{"formula": "CoSi2", "sg": "Fm-3m", "case": "added Ni atom, having taken the site of one Co, which it pushed off", "xc": "GGA-PBEsol", "remark": "not checked against measurements; a lower pair with a displaced host atom isn't counted", "relative formation energy of Ni (most stable site = 0) under extreme Co-rich conditions, at which a native defect forms at no energy cost [eV]": 0.10, "relative formation energy of Ni (most stable site = 0) under extreme Si-rich conditions, at which a native defect forms at no energy cost [eV]": 0.96, "formation energy relative to the most stable Ni site, at the midpoint of the chemical potential range [eV]": 0.53}